Computed values

BaMn4O7 [P63/m] was studied in SevenNet-0 (machine-learned potential) (remark: not the ground state), where its incompressibility equals 90 GPa. Within GGA-PBEsol, a sheet of B2NP (remark: without LO-TO splitting) is found to have a highest-frequency Γ mode without LO–TO splitting of 1181 cm-1. Cr2MoN4V [P3m1] (P3m1-type order, 4% pairs of dissimilar atoms) was studied in PET-OMat-S (machine-learned potential), where its aggregate shear-wave velocity VS equals 5.423 km s⁻¹ and its Debye characteristic temperature from elastic data equals 862.6 K. Within r²SCAN, O7Si2Ti2 [C2/m] (ε_[010] = +1.5%, uniaxial) (remark: doubtful: it relaxed to a cell whose proportions differ from the given one's by over 8%) is found to have a highest spin magnetic moment among all atomic sites of 0.903 μ_B, a strain energy per atom of 0.878 meV/atom and a uniaxial stress σ (positive in tension) of 1.801 GPa. Within WC, Hg3I3P [Pm] is found to have a hole conductivity effective mass (directional harmonic mean) of 0.193 m0. TiV5 [Cmmm] was studied in r²SCAN, where its incompressibility equals 173 GPa. Within rev-vdW-DF2, Nb2CSTe [P3m1] is found to have a V/N of 17.6 Å³ per atom. Within PBEsol+DMFT, Mo2C [Pbcn] (+0.5% biaxial strain in the (100) plane) is found to have a largest long-lived d-shell local moment in the paramagnetic state of 0.000 μ_B, a maximum short-time (τ = 0) d-shell moment of 1.747 μ_B and a quasiparticle mass enhancement of 1.107. Within r2SCAN+D3(BJ), C4H5IN2O [P-1] (under an applied pressure of 8 GPa) is found to have a longest center-to-vertex distance in the I coordination polyhedron of 2.021 Å and a ΔV/V of -24.26 %. Ba2CoO2S2Zn [P3m1] was studied in GGA-PBEsol (remark: doubtful: two programs disagree under PBEsol), where its computed band gap Eg equals 0.23 eV. Ag2Pd5Te [I4mm] was studied in SevenNet-0 (machine-learned potential), where its ΔEf equals -0.15 eV atom⁻¹. AlFeLa2O6 [C2/m] ((001) in-plane biaxial strain of +3%, no out-of-plane cell relaxation) was studied in r²SCAN, where its highest spin magnetic moment among all atomic sites equals 4.108 μ_B, its strain energy per atom equals 26.33 meV/atom and its mean in-plane stress σ∥ (positive = tensile) equals 11.66 GPa.